- Ca4AuSb3 (C2/c): r2SCAN+rVV10 formation energy per atom -1.04 eV atom⁻¹
- Hg2Cd3Se5 (C2): r2SCAN+rVV10 formation energy per atom -0.50 eV atom⁻¹
- VWN3 (Fddd): r2SCAN formation energy per atom -0.62 eV atom⁻¹
- TaNbOs6Ir2 (C2): r2SCAN formation energy per atom -0.21 eV atom⁻¹